DFT-PBEsol predicts that a Ga substitutional on Pb (GaPb) in francium lead fluoride (FrPbF3) [R3c] (1 out of 6) (remark: doubtful: the moment doesn't fit the electron count, so bands are partly filled on this k-mesh) has a net spin moment of the cell of 0.778 μB and a largest spin moment on one atom of 0.277 μB.
DFT (LDA) gives a neutral Be vacancy (site 1 of 2) in Be2H3BO5 [P1] (33-atom cell) a net spin moment of the cell of 1.999 μB and a largest spin moment on one atom of 0.401 μB.
AM05 gives a Se substitutional on N (SeN) (site 1 of 3) in barium hafnium tungsten nitride (BaHfWN4) [P2_1/m] (1 out of 16) a net spin moment of the cell of 0.999 μB and a largest spin moment on one atom of 0.396 μB.
DFT-HSE06 gives a neutral As monovacancy (VAs) in ordered InP0.75As0.25 [I2_12_12_1] (supercell size: 32 atoms) (remark: doubtful) a net spin moment of the cell of 0.250 μB and a largest spin moment on one atom of 0.043 μB.
DFT-PBEsol predicts that a neutral F monovacancy (VF) in cesium rubidium iron fluoride (Cs2RbFeF6) [Fm-3m] (supercell size: 30 atoms) has a net spin moment of the cell of 14 μB and a largest spin moment on one atom of 3.923 μB.
DFT-PBEsol gives a neutral In monovacancy (VIn) in indium sulfide (In2S3) [Cm] (supercell size: 35 atoms) a net spin moment of the cell of 1 μB and a largest spin moment on one atom of 0.314 μB.
mBEEF predicts that a Si substitutional on O (SiO) (next to 2 Mg and 2 Ti) in karrooite (magnesium dititanate) [Cmcm] (1 out of 30) has a net spin moment of the cell of 1.999 μB and a largest spin moment on one atom of 0.511 μB.
DFT-r2SCAN gives a P substitutional on S (PS) (site 2 of 3) in ordered CdS0.6Te0.4 [Cm] (1 out of 9) (remark: doubtful: the moment doesn't fit the electron count, so bands are partly filled on this k-mesh) a net spin moment of the cell of 0.552 μB and a largest spin moment on one atom of 0.115 μB.
SCAN predicts that a Cr substitutional on Bi (CrBi) in eulytite-type bismuth germanate (1 out of 8) has a net spin moment of the cell of 3 μB and a largest spin moment on one atom of 2.813 μB.
DFT (LDA) predicts that a neutral P monovacancy (VP) (site 1 of 5) in As2 Ga6 In1 P5 [R3m] (supercell size: 42 atoms) (remark: doubtful) has a net spin moment of the cell of 0.000 μB and a largest spin moment on one atom of 0.000 μB.
r²SCAN+rVV10 gives a Cr substitutional on Ni (CrNi) in nickel thallium osmium oxide (NiTl2OsO6) [Fm-3m] (1 out of 4) (remark: not the ground state; doubtful) a net spin moment of the cell of 10 μB.
DFT-PBEsol gives a Cr substitutional on Pd (CrPd) in palladium tin fluoride (PdSnF6) [P-31c] (1 out of 6) (remark: doubtful: the cells may be in different spin or electronic states, so their differences needn't come from the stated change) a net spin moment of the cell of 6 μB.
DFT-PBEsol gives Cl substituting for Si (site 1 of 3) in orthorhombic BaSi2 [Pnma] (3.12% Cl) a net spin moment of the cell of 1 μB and a largest spin moment on one atom of 0.084 μB.
SCAN+rVV10 predicts that a Sb substitutional on Se (SbSe) in cesium silver niobium selenide (Cs2AgNbSe4) [C2/c] (1 out of 16) has a net spin moment of the cell of 1.003 μB and a largest spin moment on one atom of 0.262 μB.
DFT-HSE06 gives a vanadium substitutional on Cd in monteponite (cadmium oxide) (1 out of 16) (remark: doubtful: the k-mesh, or the interpolation on it, may be too coarse) a net spin moment of the cell of 2.037 μB and a largest spin moment on one atom of 1.953 μB.
DFT (LDA) predicts that a neutral Ga monovacancy (VGa) (next to 1 N) in Ga3 N1 P2 [Imm2] (supercell size: 30 atoms) (remark: doubtful: the moment doesn't fit the electron count, so bands are partly filled on this k-mesh) has a net spin moment of the cell of 0.788 μB and a largest spin moment on one atom of 0.215 μB.